{"formula": "V-doped SiGe (F-43m, 6.25% of Si sites substituted, 1.5×10²¹ cm⁻³)", "case": "ordered alloy, periodic array of neutral dopants, at the undoped r2SCAN lattice, no spin-orbit coupling", "xc": "HSE06 on r2SCAN geometries", "remark": "not checked against measurements; its carriers are neither clearly free nor bound", "energy of the L valley above the CBM (undoped) [eV]": 0.426}
{"formula": "GaSb (F-43m) with 6.25% of the Ga atoms replaced by Be (1.1×10²¹ cm⁻³)", "case": "periodic array of neutral dopants, at the undoped r2SCAN+rVV10 lattice, no spin-orbit coupling", "xc": "r2SCAN meta-GGA", "remark": "not checked against measurements", "energy of the L valley above the CBM (undoped) [eV]": 0.195, "change with doping in the height of the L valley above the conduction band edge [eV]": -0.072, "energy of the Δ valley (0.81 of the way from Γ to X) above the conduction band minimum in the undoped host [eV]": 0.559, "doping-induced change in the Δ-valley energy (k = 0.81 ΓX) relative to the conduction band edge [eV]": -0.107}
{"formula": "GaAs (F-43m) with 6.25% of the Ga atoms replaced by Tl (1.4×10²¹ cm⁻³)", "case": "periodic array of neutral dopants, at the undoped r2SCAN lattice, no spin-orbit coupling", "xc": "TASK on r2SCAN geometries", "remark": "not checked against measurements", "energy of the L valley above the CBM (undoped) [eV]": 0.340, "change with doping in the height of the L valley above the conduction band edge [eV]": 0.005}
{"formula": "SiGe (F-43m) with 6.25% of the Si atoms replaced by Zn (1.5×10²¹ cm⁻³)", "case": "ordered alloy, periodic array of neutral dopants, at the undoped r2SCAN lattice, no spin-orbit coupling", "xc": "LAK on r2SCAN geometries", "remark": "not checked against measurements", "energy of the L valley above the CBM (undoped) [eV]": 0.451, "change with doping in the height of the L valley above the conduction band edge [eV]": 0.042}
{"formula": "ZnTe (F-43m) with Sb on 1.56% of the Te sites (2.8×10²⁰ cm⁻³)", "case": "periodic array of neutral dopants, at the undoped r2SCAN+rVV10 lattice, no spin-orbit coupling", "xc": "r2SCAN meta-GGA", "remark": "not checked against measurements", "energy of the L valley above the CBM (undoped) [eV]": 0.355, "change with doping in the height of the L valley above the conduction band edge [eV]": -0.007}
{"formula": "SiGe (F-43m) with 6.25% of the Si atoms replaced by Cd (1.5×10²¹ cm⁻³)", "case": "ordered alloy, periodic array of neutral dopants, at the undoped r2SCAN lattice, no spin-orbit coupling", "xc": "TASK on r2SCAN geometries", "remark": "not checked against measurements", "energy of the L valley above the CBM (undoped) [eV]": 0.541}
{"formula": "AlSb (F-43m) with 6.25% of the Sb atoms replaced by Si (1.1×10²¹ cm⁻³)", "case": "periodic array of neutral dopants, at the undoped r2SCAN+rVV10 lattice, no spin-orbit coupling", "xc": "r2SCAN meta-GGA", "remark": "not checked against measurements", "energy of the L valley above the CBM (undoped) [eV]": 0.229, "change with doping in the height of the L valley above the conduction band edge [eV]": 0.001, "Ec(Γ) − E_CBM in the undoped host [eV]": 0.626, "dopant-induced change in the offset of the zone-center conduction valley from the band edge [eV]": -0.004}
{"formula": "F-43m SiGe host with beryllium incorporated at 1.56% of the silicon lattice positions (3.7×10²⁰ cm⁻³)", "case": "ordered alloy, periodic array of neutral dopants, at the undoped r2SCAN lattice, no spin-orbit coupling", "xc": "TASK on r2SCAN geometries", "remark": "not checked against measurements", "energy of the L valley above the CBM (undoped) [eV]": 0.541, "change with doping in the height of the L valley above the conduction band edge [eV]": -0.007}
{"formula": "F-43m GaP host with tin incorporated at 1.56% of the gallium lattice positions (3.9×10²⁰ cm⁻³)", "case": "periodic array of neutral dopants, at the undoped r2SCAN lattice, no spin-orbit coupling", "xc": "LAK on r2SCAN geometries", "remark": "not checked against measurements", "energy of the L valley above the CBM (undoped) [eV]": 0.229, "change with doping in the height of the L valley above the conduction band edge [eV]": 0.001, "Ec(Γ) − E_CBM in the undoped host [eV]": 0.660, "dopant-induced change in the offset of the zone-center conduction valley from the band edge [eV]": 0.060}
{"formula": "F-43m SiGe host with sulfur incorporated at 3.12% of the silicon lattice positions (7.3×10²⁰ cm⁻³)", "case": "ordered alloy, periodic array of neutral dopants, at the undoped r2SCAN lattice, site symmetry -43m, no spin-orbit coupling", "xc": "LAK on r2SCAN geometries", "remark": "not checked against measurements; another form is close in energy, and other methods may prefer it; its carriers are neither clearly free nor bound", "energy of the L valley above the CBM (undoped) [eV]": 0.451}
{"formula": "F-43m ZnTe host with iodine incorporated at 3.12% of the tellurium lattice positions (5.6×10²⁰ cm⁻³)", "case": "periodic array of neutral dopants, at the undoped r2SCAN+rVV10 lattice, no spin-orbit coupling", "xc": "r2SCAN meta-GGA", "remark": "not checked against measurements", "energy of the L valley above the CBM (undoped) [eV]": 0.355, "change with doping in the height of the L valley above the conduction band edge [eV]": 0.014}